crystal	symmetry	functional	formation energy [eV/atom]	measured
RbRh(SO4)2	#12	r²SCAN+rVV10	-1.53	-
K2Au3Pb	#194	DFT (r2SCAN)	-0.26	-
polar orthorhombic zirconia	-	DFT-PBE	-3.40	ZrO2 (monoclinic, P21/c): formation enthalpy -3.8023 eV/atom (298 K)
RbAuS	#63	DFT (r2SCAN)	-0.89	-